- clean (100) facet of Cu, reaction MoCl5 → MoCl4* + Cl* at a full inhibitor layer of aniline (bound by aniline → C6H6N* + ½ H2; 3.9 per nm²), surface cell area 1.01 nm²: r2SCAN+rVV10 (remark: the inhibitors move aside, over an unknown barrier) length of the reacting Mo–Cl bond in the transition-state structure 3.78 angstrom, length of the reacting Cl–Cu bond in the transition-state structure 2.28 angstrom